crystal	symmetry	case	functional	result	observed
rhombohedral MoTa<sub>7</sub>	R-3m	+1.2% uniaxial strain along [1-100]	PBEsol	electronic DOS in a window of about ±0.2 eV centered on the Fermi energy 1.134 states/eV per atom; energy difference ΔE with respect to the unstrained lattice 1.431 meV/atom; uniaxial tensile stress (negative in compression) 2.292 GPa	-
TiS	P-6m2	-	PBEsol	electronic DOS in a window of about ±0.2 eV centered on the Fermi energy 0.186 states/eV per atom; ⟨v<sub>F</sub>⟩ 2.253 10⁵ m/s	-
trigonal Mo<sub>4</sub>Nb<sub>2</sub>W<sub>3</sub>	P-3m1	-	MACE-MPA-0 (machine-learned potential)	polycrystalline shear modulus in the Voigt-Reuss-Hill approximation 126.0 GPa; isotropic Young's modulus in the Voigt–Reuss–Hill (VRH) scheme 334.7 GPa; elastic constant C<sub>11</sub> 484.1 GPa; elastic constant C<sub>12</sub> 231.3 GPa; elastic constant C<sub>13</sub> 259.4 GPa; elastic constant C<sub>33</sub> 448.4 GPa	-
monoclinic Te<sub>4</sub>Ti<sub>2</sub>Zn	C2/m	-	r2SCAN	calculated density 6.364 g/cm³; average nearest-neighbour interatomic distance 2.778 Å; unit-cell parameter a 14.71 Å; cell length b 3.877 Å; lattice parameter c 6.971 Å; lattice angle β of the conventional cell 118.2 deg	-
PuGa2	P6/mmm	-	r²SCAN+SOC	electronic DOS in a window of about ±0.2 eV centered on the Fermi energy 1.078 states/eV per atom; largest single-site spin moment (m<sub>max</sub>) 5.080 μB; maximum magnitude of the site-projected orbital moment 1.286 μB	-
tetragonal GeLi<sub>2</sub>RaSe<sub>4</sub>	I-42m	-	sX-LDA	computed E<sub>g</sub>^dir 1.961 eV	-
rhombohedral Au<sub>2</sub>PdSn<sub>4</sub>	R-3m	-	SCAN	electronic DOS in a window of about ±0.2 eV centered on the Fermi energy 0.408 states/eV per atom	-
trigonal Cd<sub>3</sub>MgS<sub>6</sub>Zn<sub>2</sub>	P3m1	-2% biaxial strain in the (11-20) plane	revM06	computed E<sub>g</sub>^dir 3.964 eV	-
monoclinic CuZr	Cm	-4.5% uniaxial strain along [001]	SevenNet-l3i5 (machine-learned potential)	mean atomic volume 17.7 Å^3/atom	-
AgAu2InSn2	P-4m2	-	SevenNet-0 (machine-learned potential)	mean atomic volume 24.3 Å^3/atom	-
orthorhombic NiRu<sub>3</sub>	Imm2	-	r2SCAN	polycrystalline transverse sound velocity 3.483 km s⁻¹; elastic Debye temperature θ<sub>D</sub> 494.5 K	-
trigonal F<sub>6</sub>KMnV	P312	-2% biaxial strain in the (0001) plane	PBEsol	magnetization M 0.78 μB per atom	-
monoclinic As<sub>2</sub>Ga<sub>2</sub>Se<sub>3</sub>Te<sub>3</sub>	P2/m	on the lattice of Ga2Sb2Se3Te3	r²SCAN+D3(BJ)	elastic Debye temperature θ<sub>D</sub> 157.1 K	-
tetragonal N<sub>5</sub>O<sub>2</sub>Ta<sub>2</sub>Y<sub>3</sub>	I4/mmm	at 5 GPa	r2SCAN	mean atomic volume 13.0 Å^3/atom	-
Fe5Ir	Cmmm	-	WC	magnetization M 2.11 μB per atom	-
orthorhombic perovskite InLaO<sub>3</sub>	-	+1.2% biaxial strain in the (001) plane	r2SCAN	directionally averaged hole effective mass (harmonic mean) 1.108 m_e; energy difference ΔE with respect to the unstrained lattice 2.652 meV/atom; half-trace of the in-plane stress tensor (compression negative) 2.656 GPa	-
BaPb2Hf3O9	Cmmm	-	PBEsol	enthalpy of formation -2.90 eV atom⁻¹	-
orthorhombic FeTa<sub>6</sub>V	Fmmm	-	r2SCAN	mean atomic volume 16.5 Å^3/atom	-
orthorhombic CaCuRbS<sub>2</sub>	Cmme	-	PBEsol	wavenumber of the lowest-lying optical phonon at the Brillouin zone centre (negative if imaginary) -37.40 cm⁻¹; direction-averaged optical dielectric constant 4.142; isotropically averaged refractive index n(λ → ∞) 2.035	-
monoclinic As<sub>2</sub>Ga<sub>5</sub>P<sub>3</sub>	C2	-3% biaxial strain in the (010) plane	r2SCAN	computed E<sub>g</sub>^dir 1.927 eV	GaP0.6As0.4 (alloy, F-43m): smallest direct gap = 2.16 eV (polycrystal, 1e+17 carriers per cm³, 300 K, electroreflectance)
hexagonal AgAlY	P6<sub>3</sub>/mmc	-	PET-OMat-S (machine-learned potential)	mean atomic volume 21.8 Å^3/atom	-
tetragonal As<sub>4</sub>GaIn<sub>2</sub>Sb	I-42m	-	r²SCAN+SOC	electronic DOS in a window of about ±0.2 eV centered on the Fermi energy 0.235 states/eV per atom	-
TaMo2	Fd-3m	-	MN12-SX	electronic DOS in a window of about ±0.2 eV centered on the Fermi energy 0.660 states/eV per atom	-
orthorhombic Al<sub>6</sub>Mn	-	-0.75% uniaxial strain along [001]	TM	mean atomic volume 14.7 Å^3/atom	-